Simulation summary

With HSEsol, we obtain for In$_{15}$BSbAs$_{15}$ [R3m, No. 160] a volume of 26.8 Å³/atom. Calculations on KBiO$_{2}$ [C2/c, No. 15] with HSE yield a computed band gap of 2.87 eV. With r²SCAN, we obtain for the (010) Zr$_{6}$ReZn$_{5}$ surface [Cmmm, No. 65] a work function of 4.18 eV. Calculations on helium at an interstitial site ($\mathrm{He_{i}}$) in NaPd$_{2}$PtSi$_{2}$ [Imm2, No. 44] with r²SCAN (remark: in a cell of 12 atoms) yield a binding energy of one added He atom of -0.88 eV and a volume that one added He atom takes up of 3.2 Å³.